{"formula": "Mn2Fe", "sg": "C2/m, no. 12", "xc": "GGA-PBEsol", "elastic Debye temperature [K]": 668.4}
{"formula": "RbK3In4Sb4H4", "sg": "R3m, no. 160", "xc": "PET-OMat-S (machine-learned potential)", "elastic Debye temperature [K]": 170.0}
{"formula": "Sr2Pd3", "sg": "Cmce, no. 64", "xc": "GGA-PBEsol", "elastic Debye temperature [K]": 225.4}
{"formula": "Al4Zr2TiO12", "sg": "R-3", "xc": "SevenNet-l3i5 (machine-learned potential)", "elastic Debye temperature [K]": 736.4}